Calculated properties

cobalt distannide (101) (I4/mcm) on top of molybdenum(100) (Im3̄m), coincidence cell 2; r2SCAN+rVV10; W_sep: 3.37 J m-2; shortest interatomic distance across the interface: 2.45 Å; work function difference (CoSn₂ minus Mo): 0.443 eV
lithium(111) (Im3̄m) on top of strontium(0001) (P6₃/mmc); r2SCAN+rVV10; W_sep: 0.851 J m-2; shortest interatomic distance across the interface: 3.31 Å; work function difference (Li minus Sr): 0.0981 eV
zinc gallate (110) (Fd3̄m) on top of chromium sulfide bromide (001) (Pmmn); r2SCAN+rVV10; W_sep: 0.330 J m-2; shortest interatomic distance across the interface: 2.90 Å; interface dipole (ID): 1.31 eV
Bi₂Te₂S(0001) (R3̄m) on top of aluminum carbide (0001) (R3̄m); r2SCAN+rVV10; W_sep: 0.365 J m-2; shortest interatomic distance across the interface: 3.21 Å; interface dipole (ID): 0.681 eV